With LAK on r2SCAN geometries, we obtain for an In atom (neighbours O at 2.09, 2.12, 2.14 and 2.19 Å; H at 2.35 Å; nearest metal Zn at 3.11 Å; 2.16 Å from the defect) at an O vacancy holding one H (charge 0; as H on metal; the missing O was bonded to 2 In and 1 Zn; nearest metals In at 2.1 Å, In at 2.2 Å, Zn at 2.8 Å, In at 3.5 Å and Zn at 3.7 Å) in a-InZnO (In:Zn = 2:1) (remark: not checked against measurements; a learned potential made the glass; it may ionize in a larger cell; the isotropic part lacks core polarization; this form is never the stable one in HSE06) an isotropic ¹¹⁵In hyperfine coupling of 123 MHz, a principal ¹¹⁵In hyperfine value (smallest in size) of 118 MHz, a principal ¹¹⁵In hyperfine value (middle in size) of 118 MHz and a principal ¹¹⁵In hyperfine value (largest in size) of 134 MHz. With LAK on r2SCAN geometries, we obtain for a Ga atom (bonded to 5 O at 1.84 to 2.11 Å) in amorphous Ga2O3 (a-Ga2O3) (defect-free, quenched sample 7) (remark: such values missed their lab check; a learned potential made the glass) a quadrupole coupling C_Q of ⁷¹Ga of -29.0 MHz. With r2SCAN, we obtain for a Zn atom (bonded to 4 O; 3.76 Å from the defect) at an O vacancy (charge 0; the missing O was bonded to 1 Ga and 2 Zn; nearest metals Ga at 1.5 Å, Zn at 1.5 Å, Zn at 1.9 Å, Ga at 3.0 Å and Zn at 3.3 Å) in a-GaZnO (Ga:Zn = 1:2) (remark: not checked against measurements; a learned potential made the glass; with the core hole its sign may differ) an initial-state Zn 1s binding-energy shift (relative to its element's mean in the defect-free film) of -0.54 eV and an initial-state Zn 1s binding-energy shift (relative to the same atom without the defect) of -0.13 eV. Calculations on a Cl atom (in Cl4Mo; bonded to Mo) of the adsorbed product of the step MoCl5 → MoCl4* + Cl* on bare Ir(111) (coverage 0.98 per nm²) with PBEsol ΔSCF on r2SCAN+rVV10 geometries (remark: not checked against measurements; the product may have lower forms) yield a core-level Cl 2p3/2 binding-energy shift (relative to Cl bonded to H in gaseous HCl, after adding the adsorbate-free surface's work function) of -3.84 eV. Calculations on the recoil ejection of F from the surface of p(2×2)-reconstructed Ge(100) slab (initially adsorbate-free, tilted dimers) with F added at a surface density of 12.5 nm⁻² (kick along the outward normal to the F atom, which has 1 F-Ge bond to the surface and is outermost, 1.28 nm² cell at 0 K) with r2SCAN (remark: Bader's method divides the host's own bonds unreliably) yield a mean Bader charge of the Ge bonded to it (before the kick) of 1.31 e. Calculations on a nearest-neighbor F_O–Sc_Hf pair in polar orthorhombic hafnium(IV) oxide in Pca21 (charge +1, spin 1/2, on the O site with 3 Hf at a mean 2.10 Å, about C1 symmetry, nucleus: Hf with 7 O at 2.03 to 2.24 Å, 2.24 Å from the atom with the most spin) with r2SCAN on HSE06 geometries (remark: a lower, rearranged state exists; the electron may be partly the host's own) yield a net spin on the atom (in its Voronoi cell) of -0.012 electrons. Calculations on gaseous SiCl(NMe2)3 (name: chlorotris(dimethylamino)silane) with G0W0@ωB97X-D3(BJ)//ωB97X-D3(BJ) yield a binding energy of occupied level 7 (counted from the highest, with levels of like energy grouped) of 13.9 eV, a binding energy of occupied level 8 (counted from the highest, with levels of like energy grouped) of 14.2 eV, a binding energy of occupied level 9 (counted from the highest, with levels of like energy grouped) of 15.1 eV, a binding energy of occupied level 10 (counted from the highest, with levels of like energy grouped) of 15.5 eV, a binding energy of occupied level 11 (counted from the highest, with levels of like energy grouped) of 15.8 eV and a binding energy of occupied level 12 (counted from the highest, with levels of like energy grouped) of 16.3 eV. With LDA + Kubo-Greenwood on PBEsol geometries, we obtain for randomly distributed substitutional Pd on Ni sites in nickel monosilicide (NiSi) in Pnma (3.1 per 100 lattice sites, or 6% of the Ni sites, atoms at rest, averaged over directions) (remark: the extrapolation to zero broadening is over 20% unsure; may be somewhat high, as the method gives the perfect crystal a resistivity too) a residual resistivity of 3.9 μΩ cm and a residual resistivity per defect concentration of 1.2 μΩ cm per % of sites. Calculations on an O atom (bonded to C, and to Co of the surface; one of 2 alike) of intact adsorbed CoCp(CO)2 on bare Co(0001) slab (coverage 1.19 per nm²) with RPBE ΔSCF on r2SCAN+rVV10 geometries (remark: its lab check passed, but had no case like this) yield a core-level O 1s binding energy (from the Fermi level, calibrated to one measured line) of 530.79 eV. With r2SCAN+rVV10 on rev-vdW-DF2 geometries, we obtain for an ordered monolayer of the amine C12H27N (R-NH2 → RNH2*, R = dodecyl) on adsorbate-free Ag(111) surface (3.97 molecules per nm², 2 per cell) (remark: this kind of calculation missed its lab check; such changes were mostly too negative) a change in work function on coating of -2.14 eV. Calculations on an O atom (bonded to 1 In and 2 Ga; 3.84 Å from the defect) at an O vacancy (charge 0; the missing O was bonded to 3 In; nearest metals In at 1.4 Å, In at 2.1 Å, In at 2.2 Å, Ga at 3.1 Å and Zn at 3.3 Å) in amorphous InGaZnO_x (In/Ga/Zn molar ratio 2/3/1) with r2SCAN (remark: not checked against measurements; a learned potential made the glass; with the core hole its sign may differ) yield an initial-state O 1s binding-energy shift (relative to its element's mean in the defect-free film) of 0.33 eV and an initial-state O 1s binding-energy shift (relative to the same atom without the defect) of 0.07 eV. Calculations on gaseous BH2(SMe) (name: (methanethiolato)borane) with binary-encounter-Bethe (BEB) theory on G0W0 levels//ωB97X-D3(BJ) (remark: this method missed its lab check) yield a peak total electron-impact ionization cross section of 9.68 Å². Calculations on the band of the C-C stretch of CH bonded to two C and Ir (mixed with the scissor of CH2 bonded to two C; bend of CH bonded to two C and Ir; one mode per cell) at the reacting site after the step O-H* + Ir(MeCp)(chd) → O-Ir(chd)* + MeCpH (chd = 1,3-cyclohexadiene) on α-cristobalite SiO2(101) with 4.9 single silanols per nm² (1.6 nm² cell) with r2SCAN+rVV10 (remark: not checked against measurements; the product may have lower forms) yield an infrared intensity (per cell, field normal to the surface) of 0.8 km/mol. With optB88-vdW//rev-vdW-DF2, we obtain for the reaction SiCl4* → SiCl3* + Cl* on Si-terminated tetragonal MoSi2(112) precovered with 2.4 (CH3)3CN per nm² (1.65 nm² cell) (remark: the same calculation in rev-vdW-DF2 missed its lab check on clean surfaces' barriers; the barrier may be too high, as the path starts above the reactants' lowest state; the surface itself rearranges; the layer rearranges into a higher form than its reference, and a lower one may exist; the barrier may be too low, as DFT didn't follow the whole path) an activation barrier from the adsorbed reactant of 1.55 eV and an energy of the transition state relative to the gas-phase reactant of 0.99 eV. Calculations on the band of the skeletal bend at CH bonded to two C and Ru (mixed with the Ru-C stretch of CH bonded to two C and Ru; the lower in wavenumber of 2 such; 2 modes per cell) at the reacting site before the step C5H5* + H* → CpH (earlier: CpH dissociates at a bond to H) on bare Ru(0001) (1.0 nm² cell) with r2SCAN+rVV10 (remark: such values missed their lab check in r2SCAN+rVV10) yield a harmonic wavenumber of the band's lowest mode of 598 cm-1 and a harmonic wavenumber of the band's highest mode of 613 cm-1. With HSE06, we obtain for the Pd_i defect in Al7 In1 N8 in Cm (an ordered alloy) (remark: a lower state may be missing; this method missed its lab check on levels) a zero phonon line (electron capture at charge +1) of 2.99 eV, a relaxation energy (electron capture at charge +1) of 0.88 eV, an emission peak if radiative (electron capture at charge +1) of 2.11 eV and an emission width at 300 K (electron capture at charge +1) of 0.61 eV.